{"formula": "(11-20)-oriented Ni2AsBi surface", "sg": "P-6m2", "case": "film 3.8 angstroms in thickness", "xc": "PET-OMat-S (machine-learned potential)", "surface formation energy [J m-2]": 0.40}
{"formula": "potassium hexafluoroarsenate(V)", "sg": "R-3", "case": "(11-20) surface, film 11.1 angstroms in thickness", "xc": "GGA-PBEsol", "calculated band gap [eV]": 5.04}
{"formula": "(010)-oriented Pb2SnSiCGe3 surface", "sg": "Amm2", "case": "film 20.7 angstroms in thickness", "xc": "GGA-PBEsol", "average nearest-neighbor distance [angstrom]": 2.353, "separation of the film's two opposite outermost atomic planes [angstrom]": 21.47, "smallest interatomic separation [angstrom]": 2.251}
{"formula": "Al6P2AsSb3", "sg": "Pmm2", "case": "neutral Sb vacancy (VSb) (site 3 of 3), supercell size: 48 atoms", "xc": "PW91", "remark": "doubtful: the moment doesn't fit the electron count, so bands are partly filled on this k-mesh", "calculated E_LUMO − E_HOMO [eV]": 0.000}
{"formula": "2H-lead diiodide", "sg": "P-3m1", "case": "ultrathin sheet, 3 layers thick", "xc": "LDA", "VBM depth below vacuum [eV]": 6.42}
{"formula": "Ti2ZrHfO8", "sg": "P422", "xc": "PBEsol+U", "electron effective mass [m0]": 3.31}
{"formula": "(11-20)-oriented HgSiN2 surface", "sg": "P3m1", "case": "film 9.4 angstroms in thickness", "xc": "r²SCAN", "remark": "doubtful: the cells may differ in a second way, such as a distortion that only some of them made, so their differences needn't come from the stated change", "electron affinity χ [eV]": 4.60}
{"formula": "CoPtGeSi", "sg": "P4mm", "xc": "LDA", "mean carrier speed at the Fermi energy [10⁵ m/s]": 3.393}
{"formula": "ScInSiGeO7", "sg": "P1", "xc": "GGA-PBE", "directionally averaged hole effective mass (harmonic mean) [m0]": 2.142, "Voigt–Reuss–Hill shear modulus [GPa]": 54.76, "polycrystalline Young's modulus (Hill) [GPa]": 145.2, "highest zone-center phonon frequency of the computed cell [1/cm]": 1036, "ΔE_mix vs. C2 ScInGe2O7 and C2 ScInSi2O7 [meV per atom]": 5.505, "VRH Poisson's ratio": 0.326}
{"formula": "TiW", "sg": "Pm-3m", "case": "neutral Ti-on-W antisite, 32-atom cell, Ti-rich", "xc": "r²SCAN", "ΔEf [eV]": -0.04}
{"formula": "wurtzite zinc(II) selenide", "sg": "P63mc", "case": "neutral Se vacancy (VSe), supercell size: 36 atoms", "xc": "HSE06@PBE", "calculated widest band gap in the vicinity of the Fermi level [eV]": 2.661, "calculated E_LUMO − E_HOMO [eV]": 2.661, "experiment": "undoped ZnSe (wurtzite, P63mc): band gap = 2.8 eV"}
{"formula": "(010)-oriented LiNa2N3O6 surface", "sg": "Imm2", "case": "film 5.1 angstroms in thickness", "xc": "PBE+D4", "electron affinity χ [eV]": 2.64}
{"formula": "SnGe2SeTe2", "sg": "P3m1", "xc": "GGA-PBE", "remark": "without LO-TO splitting", "highest-frequency Γ mode without LO–TO splitting [1/cm]": 172}
{"formula": "β-SrSi2", "sg": "I41/amd", "case": "(110) surface, 6.2 Å film", "xc": "PBEsol+D3", "remark": "doubtful: it includes the strain energy of another functional's geometry", "surface formation energy [J m-2]": 0.95}
{"formula": "NiSbS", "sg": "P213", "case": "(001) surface, 5.9 Å film", "xc": "GGA-PBEsol", "surface formation energy [J m-2]": 0.66}
{"formula": "CoFe", "sg": "R-3m", "xc": "GGA-PBEsol", "unit-cell parameter a [angstrom]": 2.479, "c-axis length [angstrom]": 12.10, "density ρ [g/cm3]": 8.885, "average nearest-neighbor distance [angstrom]": 2.472, "smallest interatomic separation [angstrom]": 2.472, "experiment": "CoFe (phase not stated): density = 8.3 g/cm³ (Permendur, nominal 50% Co)"}